Simulation summary

DFT (r2SCAN) gives monoclinic Y2Ag2SeS3 (Cm) (at a temperature of 300 K) a lattice thermal conductivity κL in the a direction of 1.6 W/m-K, a κph ∥ b of 1.6 W/m-K and a lattice thermal conductivity along the c axis of 1.6 W/m-K. DFT (r2SCAN) gives monoclinic La4Al6O15 (C2/c) (remark: without LO-TO splitting) an ω_max(Γ) of 900 cm⁻¹. r2SCAN+rVV10 gives Sr3Ca3As4P2 (P-62m) (at 300 K) a median phonon mean free path for heat conduction of 38 nm, a median group speed of heat-conducting phonon modes of 2.7 km s⁻¹ and a median phonon lifetime (heat-carrying modes) of 13 ps. DFT (r2SCAN) gives tetragonal MgZnGeO4 (P4_122) (remark: signs depend on the cell's orientation) an electronic EO coefficient r41^el of 0.00 pm/V.